Computed values

Task: estimate the r2SCAN ΔSCF on r2SCAN+rVV10 geometries result for a Ga atom (in C4H10Ga; bonded to 2 C, and to 2 O of the surface) of reacted GaEt3 (split into C4H10Ga (on O) and C2H5 (on Ga)) on bare non-crystalline InGaZnO4 (adsorption density 0.86 nm⁻²) (remark: not checked against measurements; one small patch, and a learned potential made the glass; other products may be lower).
Answer: core-level Ga 2p3/2 binding-energy shift (relative to Ga bonded to 3 C in gaseous GaEt3) -0.60 eV, initial-state part of the Ga 2p3/2 shift (relative to Ga bonded to 3 C in gaseous GaEt3) 0.43 eV and final-state (screening) part of the Ga 2p3/2 shift (relative to Ga bonded to 3 C in gaseous GaEt3) -1.03 eV

Q: What does r2SCAN ΔSCF on r2SCAN+rVV10 geometries give for a surface Ga atom (bonded to 4 O, and to N of the adsorbate; 1.8 Å below the adsorbate-free surface's top heavy atom) beside the adsorbed product of the step OH* + aniline → NHPh* + H2O on hydroxylated β-Ga2O3(010) (5.8 terminal OH/nm², 5.8 bridging OH/nm²) (adsorption density 0.73 nm⁻²) (remark: its lab check passed, but had no case like this; the product may have lower forms)?
A: The XPS chemical shift of Ga 2p3/2 from the substrate component is -0.27 eV, the Ga 2p3/2 core-level shift excluding final-state screening, relative to the same line of the substrate is -0.17 eV and the final-state relaxation term in BE(Ga 2p3/2) − BE(substrate Ga 2p3/2) is -0.10 eV.

Task: estimate the PBEsol ΔSCF on r2SCAN+rVV10 geometries result for a surface Ga atom (bonded to 3 As, and to C of the adsorbate; 0.1 Å below the adsorbate-free surface's top heavy atom) beside reacted ZnEt2 (split into C2H5Zn (on As) and C2H5 (on Ga)) on pristine GaAs(110) (adsorption density 0.74 nm⁻²) (remark: its lab check passed, but had no case like this; other products may be lower).
Answer: XPS chemical shift of Ga 2p3/2 from the substrate component -0.32 eV

Task: estimate the r2SCAN ΔSCF on r2SCAN+rVV10 geometries result for a Ga atom (bonded to O of the surface) of reacted GaMe (split into GaHO (with OH from the slab, with no bond to the surface) and CH3 (on Si)) on α-cristobalite SiO2(101) with 4.9 single silanols per nm² (coverage 0.61 per nm²) (remark: not checked against measurements; other products may be lower).
Answer: core-level Ga 2p3/2 binding-energy shift (relative to Ga bonded to C in gaseous GaMe) -0.36 eV, initial-state part of the Ga 2p3/2 shift (relative to Ga bonded to C in gaseous GaMe) 0.21 eV and final-state (screening) part of the Ga 2p3/2 shift (relative to Ga bonded to C in gaseous GaMe) -0.57 eV

Task: estimate the HSE06 ΔSCF on r2SCAN+rVV10 geometries result for a surface Ga atom (bonded to 3 N, and to N of the adsorbate; level with the adsorbate-free surface's top heavy atom; Ga-N 1.92 to 1.95 Å, Ga-adsorbate N 2.02 Å; one of 2 alike) beside the adsorbed product of the step Hf(NMe2)4 → Hf(NMe2)3* + NMe2* on pristine GaN(10-10) (adsorption density 1.01 nm⁻²) (remark: its lab check passed, but had no case like this; the product may have lower forms).
Answer: XPS chemical shift of Ga 2p3/2 from the substrate component 0.57 eV

Task: estimate the r2SCAN ΔSCF on r2SCAN+rVV10 geometries result for a Ga atom (bonded to 3 C) of gaseous triethylgallium (GaEt3) (one molecule in free space) (remark: its lab check passed, but lacked some of these elements).
Answer: Ga 2p3/2 binding energy shift relative to Ga bonded to 3 C in gas-phase trimethylgallium -0.40 eV, initial-state part of the Ga 2p3/2 shift (relative to Ga bonded to 3 C in gaseous GaMe3) -0.13 eV and final-state (screening) part of the Ga 2p3/2 shift (relative to Ga bonded to 3 C in gaseous GaMe3) -0.27 eV